At the DFT-PBEsol level, Co9NiIr2 in P-62m shows an energy of mixing from Co3Ni and Co3Ir in the P-6m2 structure of -30.21 meV/atom, a Poisson's ratio (Hill average) of 0.285, a longitudinal speed of sound in a polycrystal of 5.902 km/s, a transverse speed of sound in a polycrystal of 3.235 km/s and an elastic Debye temperature of 481.0 K.